We ran PBEsol on Ti2Ni2InSb [I-42d] and found that its average volume per atom is 16.8 Å3/atom.
When a Ti dopant on a Mn site in MoMnFeAl intermetallic [P4mm, No. 99] (sublattice concentration 1/8) is calculated with r2SCAN+rVV10, the density of states N(E) averaged over approximately E<sub>F</sub> ± 0.4 eV is 0.556 states/eV per atom.
When BaCaCdPAs(010) [Cmc2<sub>1</sub>, No. 36] (8.6 Å thick) is calculated with r2SCAN, the mean nearest-neighbour (NN) spacing is 2.803 Å, the film thickness (nucleus to nucleus) is 6.621 Å and the min. internuclear distance is 2.543 Å.
When a neutral In vacancy in InGa2AlSb4 [I-4] (32-atom cell) is calculated with r2SCAN, the average outward relaxation of the first-neighbor shell around the defect is -0.269 Å and the largest host-atom relaxation distance is 0.283 Å.
When Rb<sub>2</sub>BaCd<sub>2</sub>Se<sub>2</sub>S<sub>2</sub> [Cm, No. 8] is calculated with HSE06, the average volume per atom is 33.1 Å3/atom.
When a Ta dopant on a Hf site (site 2 of 3) in Hf<sub>3</sub>S<sub>4</sub>Te<sub>2</sub> [P3m1, No. 156] (sublattice concentration 1/12) is calculated with r2SCAN+D3(BJ), the unit-cell edge length a is 3.708 Å, the unit-cell edge length c is 18.65 Å, the average distance from the dopant site to its 6 nearest neighbors is 2.510 Å and the change in cell volume per atom is -1.325 %.
When a neutral Nb vacancy in NbVRu2 [P4/mmm] (32-atom cell, from the pure elements) is calculated with PBEsol, the ΔE<sub>f</sub> is 2.71 eV.
When TaAu<sub>2</sub>Cu intermetallic [P4/mmm, No. 123] is calculated with r2SCAN, the calculated band gap is 0.00 eV.
We ran LDA on a Sn dopant on an As site in Al<sub>6</sub>N<sub>3</sub>P<sub>2</sub>As [Pm, No. 6] (sublattice concentration 1/4) (remark: doubtful: it includes the strain energy of another functional's geometry) and found that its substitutional energy is 2.06 eV.
When a Ta dopant on a Zr site (14-fold site) in Zr<sub>3</sub>Pt<sub>5</sub> intermetallic [P4/mmm, No. 123] (sublattice concentration 1/12) is calculated with PBEsol (remark: doubtful), the substitutional energy is 0.94 eV.
When rutile-type zirconium(IV) oxide is calculated with r2SCAN, the unit-cell edge length a is 4.870 Å and the unit-cell edge length c is 3.260 Å.
When the (001) surface plane of potassium mercury sulfide (KHgS) [C2/m, No. 12] (21.3 Å thick) is calculated with PBEsol, the IP is 3.04 eV.
We ran HSE06 on a neutral Sc-site vacancy (next to 2 As, 1 Se and 3 Te) in ordered Sc<sub>3</sub>AsTe<sub>1.5</sub>Se<sub>0.5</sub> [C2/m, No. 12] (vs. pure elements, 36 atoms/cell) (remark: doubtful: it includes the strain energy of another functional's geometry) and found that its ΔE<sub>f</sub> is 1.37 eV.
When a Li dopant on a Zn site in UNi<sub>4</sub>Zn intermetallic [F-43m, No. 216] (sublattice concentration 1/4) is calculated with MS-PBEl (remark: doubtful: it includes the strain energy of another functional's geometry), the substitutional energy is 0.45 eV.
When the (100) surface of LaRuSn3 [I4mm] (7.1 Å film) is calculated with HSE06, the calculated band gap is 0.00 eV. Measurements on bulk LaRuSn3 (Pr3Rh4Sn13 type, Pm-3n) find a band gap of 0 eV (a metal, no gap).
When the (100) surface plane of MgIn<sub>2</sub>Ga<sub>2</sub> intermetallic [P4/mbm, No. 127] (3.6 Å thick) is calculated with BEEF-vdW (remark: doubtful: it includes the strain energy of another functional's geometry), the surface energy per unit area is 0.60 J m⁻².
When a Cl dopant on a Se site (site 1 of 2) in 3R-niobium(IV) selenide (sublattice concentration 1/32) is calculated with HSE06+D3(BJ) (remark: doubtful: the cells may differ in a second way, such as a distortion that only some of them made, so their differences needn't come from the stated change), the density of states N(E) averaged over approximately E<sub>F</sub> ± 0.4 eV is 0.430 states/eV per atom.
We ran PBEsol+D3(BJ) on a two-dimensional crystal of AgBSe<sub>2</sub> [P-1, No. 2] (2 layers thick) and found that its electron affinity is 4.18 eV.
We ran HSE06 on Sn substituting for As in Cs2Al2As2O9 [P-1] (1 in 8) and found that its unit-cell edge length a is 5.126 Å, its b is 7.348 Å, its unit-cell edge length c is 8.321 Å, its average distance from the dopant site to its 4 nearest neighbors is 1.942 Å and its change in cell volume per atom is 1.424 %.
When Ga<sub>3</sub>PAs<sub>2</sub>(110) [Cmc2<sub>1</sub>, No. 36] (11.6 Å thick) is calculated with PBEsol+D3(BJ), the IP is 5.11 eV.
We ran r2SCAN on a Co dopant on a Pt site (4-fold site) in diplatinum silicide (Pt<sub>2</sub>Si) [P31m, No. 157] (sublattice concentration 1/18) and found that its substitutional energy is 0.70 eV.
When the (100) surface plane of rubidium sodium oxide (RbNaO) [P4/nmm, No. 129] (4.0 Å thick) is calculated with HSE06, the mean nearest-neighbour (NN) spacing is 2.391 Å, the film thickness (nucleus to nucleus) is 2.869 Å and the min. internuclear distance is 2.264 Å.
When Ni2GaGe2 [Pmmn] is calculated with LDA (remark: doubtful: it includes the strain energy of another functional's geometry), the formation energy is -0.21 eV/atom.
We ran PBEsol on the (110) surface plane of RuIr<sub>2</sub>NiAl<sub>4</sub> intermetallic [P4mm, No. 99] (6.3 Å thick) and found that its density of states N(E) averaged over approximately E<sub>F</sub> ± 0.2 eV is 0.557 states/eV per atom.